| crystal | case | functional | min. Co-Ir interatomic distance, d_min [Å] | Bader partial charge on the Co solute [e] | expansion normal to the boundary relative to the clean boundary [Å] | magnetic moment of the Co solute [Bohr magnetons] |
|---|---|---|---|---|---|---|
| Co in fcc Ir (at the Σ3 (112)[1-10] STGB) | sitting substitutionally on Ir positions, solute excess counted as 1.38 solute atoms per nm² | r2SCAN meta-GGA | 2.66 | 0.60 | -0.02 | 1.96 |